| compound | symmetry | theory | r²SCAN bandgap including SOC [eV] |
|---|---|---|---|
| URb₂OS₃ | Immm | r2SCAN+SOC | 0.58 |
| ScBaNaCl₆ | P3̄1c | r2SCAN+SOC | 4.56 |
| AlCa₃P₃ | P2₁/c | r2SCAN+SOC | 1.81 |
| Sn₂InLiBr₆ | R3 | r2SCAN+SOC | 1.90 |
| C13H10BrF3N2O2 | P-1 | r2SCAN+SOC | 2.82 |
| Ti₂Zn₂BaO₇ | Imm2 | r2SCAN+SOC | 2.82 |
| vacancy-ordered double perovskite cesium zirconium iodide | - | r2SCAN+SOC | 1.84 |
| Ga₆Ba₅H₂ | P3̄c1 | r2SCAN+SOC | 0.62 |
| PbBaNa₂Br₆ | R3 | r2SCAN+SOC | 3.45 |
| RbSrCO₃F | P6̄m2 | r2SCAN+SOC | 4.77 |
| Sn₂Zn₂NaCs₃ | Pm | r2SCAN+SOC | 0.40 |
| C6H5Cl3KNO5Ru | P-1 | r2SCAN+SOC | 2.23 |
| Au₄Rb₃Fr | R3̄m | r2SCAN+SOC | 0.71 |
| LiNH₁₁B₃ | Cc | r2SCAN+SOC | 6.62 |
| YbK₂P₄O₁₂ | I4̄ | r2SCAN+SOC | 0.00 |
| InBi₃O₇ | C222₁ | r2SCAN+SOC | 0.23 |